compound; case; theory; shortest bond from adsorbate O to surface Ni [angstrom]
MeOH adsorbed on bare Ni(111); coverage 1.20 per nm², intact; vdW-DF2; 2.21